We ran r2SCAN+rVV10 with HSE06 band edges on interstitial Pt in stibnite Sb2S3 (Pnma) (with the pure elements as reservoirs) (remark: a lower state may be missing; not checked against measurements) and found that its formation energy with Fermi level in mid gap is 0.54 eV and its most stable charge with Fermi level in mid gap is 0.00 e.
We ran ωB97M-V//ωB97X-D3(BJ) on the entrance-channel complex of the gas-phase Al(C₂H₅)₃ + CF₃ → Al(CH₃CH)(C₂H₅)₂ + CHF₃ abstraction (calculated as a doublet) (remark: not checked against measurements) and found that its enthalpy at 298 K relative to the separated reactants is -83.4 kJ/mol.
We ran rev-vdW-DF2 on the elementary step Rh(CH₂CHCH₂)₃* → Rh(CH₂CHCH₂)₂(CH₂CHCH)* + H* on CO-covered Rh(211) with 7.3 preadsorbed CO per nm² (1.78 nm² surface supercell) (remark: this method missed its lab check on clean surfaces' barriers; the barrier may be too high, as the path starts above the reactants' lowest state; it binds differently on the clean surface) and found that its energy of the transition state less that on the clean surface, both relative to the gas is 2.13 eV.
When an O atom (bonded to 1 In, 1 Ga and 2 Zn; to 1 In and 3 Zn without the defect; 3.43 Å from the defect) at an O vacancy (charge 0; the missing O was bonded to 4 Zn; nearest metals Zn at 1.6 Å, Zn at 1.6 Å, Zn at 1.7 Å, Zn at 2.1 Å and Ga at 3.5 Å) in amorphous phase of In-Ga-Zn-O with 5:1:6 cation stoichiometry is calculated with LAK on r2SCAN geometries (remark: such values missed their lab check; a learned potential made the glass), the quadrupole coupling C_Q of ¹⁷O is 2.34 MHz.